Calculated properties

1. tetragonal AsTeO$_{4}$Br [P4/n]: r2SCAN+rVV10 formation energy -1.00 eV/atom
2. monoclinic Nb$_{2}$ScZnN$_{5}$ [P2/m]: r2SCAN+rVV10 formation energy -1.19 eV/atom
3. NiAlAsSe [P3m1]: r2SCAN+rVV10 formation energy -0.52 eV/atom
4. YVCo3 [Pmmn]: r2SCAN formation energy -0.09 eV/atom
5. ZnSiO2 [R-3m]: r2SCAN formation energy -1.97 eV/atom
6. triclinic VTi$_{2}$O$_{4}$ [P1]: r2SCAN+U formation energy -2.83 eV/atom
7. triclinic Sn$_{3}$In$_{2}$Si$_{2}$ [P1], ISPIN = 1: r2SCAN formation energy 0.06 eV/atom
8. monoclinic V$_{2}$PdZnO$_{6}$ [C2/m]: r2SCAN+U formation energy -1.93 eV/atom